Q: What does PBEsol on HSE06 geometries give for O_i-Nb_Zr in monoclinic ZrO2 (charge -2, spin 1/2, about C1 symmetry, nucleus: Zr with 7 O at 2.05 to 2.38 Å, 3.42 Å from the atom with the most spin) (remark: hardly checked against measurements for such a metal; the isotropic part is numerically unsure by about 3 MHz; the isotropic part lacks core polarization)?
A: The a_iso(⁹¹Zr) is -5.24 MHz.

Task: estimate the HSE06 result for Sr_Hf-Si_Hf in ordered Hf0.5Zr0.5O2 [Pc, #7] (polar orthorhombic phase, Hf and Zr in alternate (001) planes, charge -1, spin 1/2, about C1 symmetry, nucleus: Zr with 7 O at 2.06 to 2.34 Å, 2.15 Å from the atom with the most spin) (remark: this charge is never the stable one; the isotropic part is numerically unsure by about 3 MHz; the isotropic part lacks core polarization).
Answer: a_iso(⁹¹Zr) 0.10 MHz

Task: estimate the HSE06 result for the point defect La_Zr in zircon-type ZrSiO4 (charge +1, spin 1, about C1 symmetry, nucleus: Zr with 8 O at 2.05 to 2.31 Å, 2.11 Å from the atom with the most spin) (remark: the defect's images may have set the spin's place; the isotropic part is numerically unsure by about 3 MHz; the isotropic part lacks core polarization).
Answer: a_iso(⁹¹Zr) 5.44 MHz